Simulation summary

r2SCAN ΔSCF gives an O atom (neighbours Zn at 1.99 Å (which has 4 O), In at 2.15 Å (4 O), In at 2.18 Å (5 O), In at 2.34 Å (6 O); 1.94 Å from the defect) at an O vacancy (charge +2; the missing O was bonded to 2 In and 2 Zn; nearest metals Zn at 2.0 Å, In at 2.2 Å, In at 2.5 Å, Zn at 2.6 Å and Ga at 3.1 Å) in glassy InGaZnO4 (remark: not checked against measurements; a learned potential made the glass; includes a lasting rearrangement of the glass; without the cell's charged background, about 0.2 eV higher per unit of positive charge) an O 1s core-level shift (CLS) from the mean O binding energy in the pristine film of 0.32 eV.
PBEsol ΔSCF on r2SCAN geometries predicts that the point defect Si_{i} in α-quartz SiO2 (charge +2, atom: O with 3 Si at 1.74 to 1.78 Å, 1.8 Å from the defect) (remark: such values missed their lab check) has an O 1s binding energy shift with respect to the pristine bulk of 3.48 eV.